Simulation summary

Task: estimate the HSE06 result for a (10-10) film of Zr6AlAs2 (about 13 Å thick (on the ordered crystal's own axes), with Hf for the outermost Zr).
Answer: calculated electronic band gap 0.00 eV

Q: What does r2SCAN give for a freestanding sheet of NbFeSe2 (space group P2_1/c) (1L nanosheet)?
A: The calculated electronic band gap is 0.00 eV.

Q: What does HSE03 give for a freestanding sheet of InSbSe (space group Cm) (1L nanosheet)?
A: The calculated electronic band gap is 1.85 eV.

Task: estimate the PBEsol result for the (11-20) surface of RuCoNi2 (space group P-6m2) (6.4 Å film).
Answer: calculated electronic band gap 0.00 eV

Q: What does HSE06 give for the (010) surface plane of Ti2W2C3 (space group C2/m) (7.6 Å thick)?
A: The calculated electronic band gap is 0.00 eV.

Task: estimate the r2SCAN result for the (010) surface of NbMo4 (space group Fmmm) (4.5 Å film).
Answer: calculated electronic band gap 0.00 eV

Q: What does LDA give for a freestanding sheet of IrPS3Se (space group C2/m) (1L nanosheet)?
A: The calculated electronic band gap is 1.35 eV.

Task: estimate the rVV10 result for Mg8ScPt6 (space group R-3).
Answer: calculated electronic band gap 0.00 eV

Q: What does HSE06 give for the (10-10) surface plane of Sr3PdSn3Bi2 (space group P-62m) (14.1 Å thick)?
A: The calculated electronic band gap is 0.00 eV.

Q: What does r2SCAN give for the (001) surface of NaHF2 (space group Pnnm) (5.2 Å film)?
A: The calculated electronic band gap is 7.37 eV.

Q: What does LDA give for a slab cut parallel to the (11-20) plane of RbScS2 (around 10 angstroms thick, outermost rubidium swapped out for sodium)?
A: The calculated electronic band gap is 1.35 eV.

Q: What does HSE12s give for Ti3Ru (space group Cmcm)?
A: The calculated electronic band gap is 0.00 eV.